DFT results

CuPt-ordered InGaP2 (R3m), -1.2% biaxial strain in the (10-10) plane | GGA-PBE | cell volume per atom 23.2 Å³/atom
ordered Sc0.25Al0.75N (#156), under an applied pressure of 8 GPa | DFT-LDA | orientationally averaged effective hole mass (harmonic average) 1.261 m0
Mn3Co3Ga2N2 (#47), (100) plane strained biaxially by -3%, remaining dimensions unchanged | GGA-PBEsol | mean nearest-neighbour distance 1.952 Å | shortest center-to-vertex distance in the Co coordination polyhedron 1.781 Å | longest Co–X distance (X = first-shell neighbor) 1.803 Å
MoNi (#166) | GGA-PBEsol (remark: without LO-TO splitting) | maximum zone-center phonon frequency (no LO-TO splitting) 240 cm^-1